DFT results

GGA-PBEsol gives rhombohedral La2CaSnO6 (R-3) (cell parameters taken from La2PbSnO6) a mean distance to the nearest neighbour of 2.211 Å and a mean distance from the Ca site to its 6 nearest neighbours of 2.413 Å.
r²SCAN predicts that TiRuGa (Imma) (on the lattice of ScRuGa) has a mean distance to the nearest neighbour of 2.622 Å and a mean distance from the Ti site to its 16 nearest neighbours of 3.081 Å.
r²SCAN predicts that wurtzite MgTe (uniaxially strained by -3% along [11-20], zero transverse strain) has a mean distance to the nearest neighbour of 2.767 Å, a shortest distance from Mg to its first shell of neighbours of 2.767 Å and a longest distance from Mg to its first shell of neighbours of 2.782 Å.
r²SCAN gives tetragonal ScCu4ZnAl2 (P4/mmm) (cell parameters taken from TiCu4ZnAl2) a mean distance to the nearest neighbour of 2.549 Å and a mean distance from the Sc site to its 12 nearest neighbours of 2.724 Å.
HSE06+D3 predicts that InSbS4 (P2/m) (-1.5% uniaxial strain along [010], other dimensions held) has a mean distance to the nearest neighbour of 2.512 Å, a shortest distance from In to its first shell of neighbours of 2.583 Å and a longest distance from In to its first shell of neighbours of 2.642 Å.
r²SCAN predicts that monoclinic CoPt2Ni (P2/m) ((001) in-plane biaxial strain of +2.4%, no out-of-plane cell relaxation) has a mean distance to the nearest neighbour of 2.657 Å, a shortest distance from Pt to its first shell of neighbours of 2.657 Å and a longest distance from Pt to its first shell of neighbours of 2.774 Å.
r²SCAN predicts that monoclinic AlNbO4 (P21/c) (cell parameters taken from ScNbO4) has a mean distance to the nearest neighbour of 2.008 Å and a mean distance from the Al site to its 6 nearest neighbours of 2.051 Å.
r²SCAN gives trigonal PtPbBiO6 (P312) ((0001) in-plane biaxial strain of +2.4%, no out-of-plane cell relaxation) a mean distance to the nearest neighbour of 2.069 Å, a shortest distance from O to its first shell of neighbours of 2.000 Å and a longest distance from O to its first shell of neighbours of 2.170 Å.
r²SCAN gives cubic Rb2LiTlCl6 (Fm-3m) (cell parameters taken from Cs2LiTlCl6) a mean distance to the nearest neighbour of 2.824 Å and a mean distance from the Rb site to its 12 nearest neighbours of 3.691 Å.
r²SCAN gives rhombohedral BeZnTe2 (R3m) ((0001) in-plane biaxial strain of +4.5%, no out-of-plane cell relaxation) a mean distance to the nearest neighbour of 2.557 Å, a shortest distance from Te to its first shell of neighbours of 2.467 Å and a longest distance from Te to its first shell of neighbours of 2.679 Å.
r²SCAN gives tetragonal Ta2V (P4/nmm) (cell parameters taken from Ta2Mo) a mean distance to the nearest neighbour of 2.775 Å and a mean distance from the V site to its 14 nearest neighbours of 2.933 Å.
r²SCAN gives tetragonal LaPdMnGe2 (I-4m2) ((110) in-plane biaxial strain of +2%, no out-of-plane cell relaxation) a mean distance to the nearest neighbour of 2.730 Å, a shortest distance from Mn to its first shell of neighbours of 2.589 Å and a longest distance from Mn to its first shell of neighbours of 2.589 Å.